Simulation summary

1. GaAl4P5 [Cm], temperature: 300, grain: 20: Boltzmann equation in PET-MAD, on a structure that the potential relaxed and DFT didn't direction-averaged κL for 20 nm grains at room temperature from the phonon BTE with an MLIP 6.12 W/mK
2. ordered Ga0.25Al0.75N [P3m1, #156], temperature: 300, grain: 20: Boltzmann equation in PET-MAD, on a structure that the potential relaxed and DFT didn't direction-averaged κL for 20 nm grains at room temperature from the phonon BTE with an MLIP 20.13 W/mK
3. ordered Ga0.5Al0.5P [P-4m2, #115], temperature: 300, grain: 20: Boltzmann equation in PET-MAD, on a structure that the potential relaxed and DFT didn't direction-averaged κL for 20 nm grains at room temperature from the phonon BTE with an MLIP 7.42 W/mK